Task: estimate the r2SCAN+rVV10 result for Al2BiLuO6 in P4/mmm, no. 123 (remark: doubtful).
Answer: direction-averaged hole mass mh (harmonic mean) 1.422 m_0

Task: estimate the r²SCAN result for ScYBN3 in Imm2, no. 44.
Answer: direction-averaged hole mass mh (harmonic mean) 1.198 m_0

Task: estimate the LDA result for BiOI (bismuth oxyiodide) in Pnma, no. 62.
Answer: direction-averaged hole mass mh (harmonic mean) 0.743 m_0

Q: What does GGA-PBEsol give for CdPbSSe in P3m1, no. 156 ([11-20] axis strained uniaxially by -1%)?
A: The direction-averaged hole mass mh (harmonic mean) is 0.487 m_0, the elastic strain energy is 0.443 meV atom⁻¹ and the applied uniaxial stress (σ > 0 for tension) is -0.580 GPa.

Q: What does revPBE+D3(BJ) give for Al2PAs in R3m?
A: The direction-averaged hole mass mh (harmonic mean) is 0.323 m_0.

Task: estimate the LDA result for SnGeSi14 in P-4m2.
Answer: direction-averaged hole mass mh (harmonic mean) 0.223 m_0

Task: estimate the LDA result for Ti3HfO8 in C222, no. 21 ([010] axis strained uniaxially by +1.2%) (remark: doubtful).
Answer: direction-averaged hole mass mh (harmonic mean) 2.535 m_0

Q: What does PW91 give for Ti2ZrPb3O9 in P4mm, no. 99 ([001] axis strained uniaxially by -1%)?
A: The direction-averaged hole mass mh (harmonic mean) is 0.495 m_0.

Task: estimate the GGA-PBE result for SnSi7C8 in P3m1, no. 156.
Answer: direction-averaged hole mass mh (harmonic mean) 0.622 m_0

Task: estimate the GGA-PBEsol result for MgZn6O7 in C2/m (remark: doubtful).
Answer: direction-averaged hole mass mh (harmonic mean) 0.870 m_0

Q: What does GGA-PBE give for cubic perovskite strontium zirconate (remark: doubtful)?
A: The direction-averaged hole mass mh (harmonic mean) is 1.294 m_0.

Q: What does r²SCAN give for a 2D slab of Bi4PbSnTe8 (remark: doubtful: the gap is so narrow that the bands may be inverted)?
A: The direction-averaged hole mass mh (harmonic mean) is 0.447 m_0.

Task: estimate the MS2 result for ScAlO3 (scandium aluminate) in I4/mcm, no. 140 (remark: doubtful).
Answer: direction-averaged hole mass mh (harmonic mean) 1.072 m_0

Task: estimate the GGA-PBE result for Zn2MgS3 in Imm2, no. 44.
Answer: direction-averaged hole mass mh (harmonic mean) 0.452 m_0

Q: What does LDA give for Y2ScInN4 in R3m?
A: The direction-averaged hole mass mh (harmonic mean) is 0.426 m_0.

Q: What does GGA-PBEsol give for ScTaO4 (scandium tantalate) in Cmc21, no. 36 (under 10 GPa)?
A: The direction-averaged hole mass mh (harmonic mean) is 2.256 m_0.